First-principles data

## Ge$_{3}$SiC (C2/m, no. 12), neutral C-on-Si antisite defect ($\mathrm{C_{Si}}$), 30-atom supercell, elemental reference states
AM05 results
remark: doubtful: it includes the strain energy of another functional's geometry
ΔE$_{f}$: 0.88 eV